{"compound": "ordered CaGa2Se1.5S2.5", "space_group": "Pm", "method": "HSE", "remark": "doubtful: it includes the strain energy of another functional's geometry", "ΔE_mix vs. Cccm CaGa2S4 and Cccm CaGa2Se4 [meV atom⁻¹]": 6.170}